At the r²SCAN level, a cadmium atom occupying an indium lattice site in cubic ZrRhNiIn (space group F-43m, No. 216) (substituted fraction x = 1/8) shows an average DOS within approximately ±0.4 eV of the Fermi level of 0.743 states/eV per atom. According to HSE06, a neutral Sc vacancy (site 2 of 2) in Y2Sc3GaN6 (space group C2/m) (36-atom cell) (remark: doubtful: a missing or small moment may come from starting with too little spin, or none) has a theoretical largest spacing between adjacent energy levels near the Fermi level of 1.836 eV. According to HSE06, an iridium atom occupying a rhodium lattice site (12-fold site) in monoclinic Rh3CuGa4 (space group C2/m, No. 12) (substituted fraction x = 1/12) has an average DOS within approximately ±0.4 eV of the Fermi level of 0.201 states/eV per atom. At the HISS level, the (101) surface of U2N2Te (space group I4/mmm) (3.7 Å film) shows a largest local spin magnetic moment μ_spin of 1.551 μB. At the LDA level, the monoclinic PdAu3In2(100) surface (space group C2/m, No. 12) (film thickness 17.8 Å) (remark: doubtful: it includes the strain energy of another functional's geometry) shows a surface energy σ of 1.5 J/m². According to HSE06, tetragonal Cs2SrCdAs2 (space group P-4m2, No. 115) has a theoretical largest spacing between adjacent energy levels near the Fermi level of 1.225 eV and a theoretical E_gap (HOMO-LUMO) of 1.225 eV. According to r²SCAN, an yttrium atom occupying a lanthanum lattice site (next to 2 Si and 4 Te) in tetragonal La5SiTe4 (space group I4/m, No. 87) (substituted fraction x = 1/20) has an average DOS within approximately ±0.4 eV of the Fermi level of 0.537 states/eV per atom. According to HSE06, a silicon atom occupying an arsenic lattice site (site 2 of 5) in triclinic In2Al8As5Sb5 (space group P1, No. 1) (substituted fraction x = 1/10) has a theoretical largest spacing between adjacent energy levels near the Fermi level of 0.960 eV and a theoretical E_gap (HOMO-LUMO) of 0.000 eV. According to r2SCAN+rVV10, orthorhombic Co6HfZr2Si6 (space group Fmmm, No. 69) has an average DOS within approximately ±0.4 eV of the Fermi level of 0.481 states/eV per atom. At the r²SCAN level, a gallium atom occupying a tin lattice site (next to 4 Si) in monoclinic ordered Si0.5Sn0.5 (space group Cm, No. 8) (with 25% gallium) shows an average DOS within approximately ±0.4 eV of the Fermi level of 0.226 states/eV per atom. At the AM05 level, the (110) surface of Cd2OS (space group Cmc21) (7.0 Å film) (remark: doubtful: the cells may differ in a second way, such as a distortion that only some of them made, so their differences needn't come from the stated change) shows a valence band maximum below the vacuum level of 5.8 eV. At the r2SCAN+rVV10+SOC level, an antimony atom occupying a hafnium lattice site (site 2 of 3) in trigonal Hf3ZrS7Se (space group P3m1, No. 156) (substituted fraction x = 1/12) (remark: doubtful: it includes the strain energy of another functional's geometry) shows a substitution energy E_sub of 4.8 eV. At the PBEsol level, the trigonal BaCu2Se2(11-20) surface (space group P-3m1, No. 164) (film thickness 4.2 Å) shows a valence band maximum below the vacuum level of 3.4 eV. According to HSE06, a slab cut parallel to the (010) plane of ZrTaC2 (≈9 Å thick, Ta → W substitution at the outermost Ta sites) has a theoretical E_gap of 0.0 eV. According to rVV10, a 2D slab of rhombohedral CoO8Cl2 (space group R-3, No. 148) (1L nanosheet) has a net spin moment of 0.3 μ_B/atom. According to vdW-DF-C09, the trigonal Pb2CdSe3(10-10) surface (space group P-3m1, No. 164) (film thickness 10.9 Å) has a conduction band minimum below the vacuum level of 4.1 eV.